Simulation summary

* beta-Si3N4 (P63/m), interstitial C, charge +3, spin 1/2, about Cs symmetry, nucleus: N with 1 C at 1.43 Å and 3 Si at 1.86 to 1.89 Å, 1.43 Å from the atom with the most spin, mean of 2 alike: r2SCAN on HSE06 geometries quadrupole coupling eQVzz/h of ¹⁴N 2.37 MHz, net spin on the atom (in its Voronoi cell) 0.052 electrons
* AlN, defect pair of an interstitial hydrogen atom and an aluminum-site vacancy, charge -1, spin 1/2, about Cs symmetry, nucleus: N with 3 Al at 1.80 to 1.82 Å, 3.36 Å from the atom with the most spin, mean of 2 alike: DD-PBE0 on HSE06 geometries (remark: the sign means little, as η is near 1) quadrupole coupling eQVzz/h of ¹⁴N -0.47 MHz
* h-BN, defect pair of an interstitial hydrogen atom and a boron-site vacancy, at the measured lattice, charge -1, spin 1/2, about C2v symmetry, nucleus: N with 1 H at 1.02 Å and 2 B at 1.40 Å, 2.7 Å from the atom with the most spin: r2SCAN on HSE06 geometries quadrupole coupling eQVzz/h of ¹⁴N -0.15 MHz, net spin on the atom (in its Voronoi cell) -0.004 electrons
* GaN, interstitial cobalt atom, charge +2, spin 3/2, about C3v symmetry, nucleus: N with 4 Ga at 2.00 to 2.09 Å and 1 Co at 2.04 Å, 2.04 Å from the atom with the most spin, mean of 3 alike: r2SCAN on HSE06 geometries (remark: the sign means little, as η is near 1) quadrupole coupling eQVzz/h of ¹⁴N -0.56 MHz
* sinoite (Si2N2O), defect pair of an oxygen-site vacancy and an aluminum-on-silicon substitution, charge 0, spin 1/2, about C1 symmetry, nucleus: N with 3 Si at 1.71 to 1.74 Å, 1.71 Å from the atom with the most spin, the 3rd highest in isotropic coupling's size of 3 such: r2SCAN on HSE06 geometries (remark: this charge is never the stable one) quadrupole coupling eQVzz/h of ¹⁴N -1.96 MHz, net spin on the atom (in its Voronoi cell) 0.072 electrons
* beta-Ga2O3 (C2/m), N on O's site, charge +2, spin 1/2, on the O site with 3 Ga at a mean 1.91 Å, about C1 symmetry, nucleus: N with 1 O at 1.35 Å and 2 Ga at 1.95 to 2.10 Å, part of the defect and with the most spin: r2SCAN on HSE06 geometries quadrupole coupling eQVzz/h of ¹⁴N -5.14 MHz, net spin on the atom (in its Voronoi cell) 0.683 electrons
* Si, nitrogen at a substitutional site, charge 0, spin 1/2, about C3v symmetry, nucleus: N with 3 Si at 1.84 Å, part of the defect, 3.14 Å from the atom with the most spin: r2SCAN on HSE06 geometries quadrupole coupling eQVzz/h of ¹⁴N -2.98 MHz, net spin on the atom (in its Voronoi cell) 0.071 electrons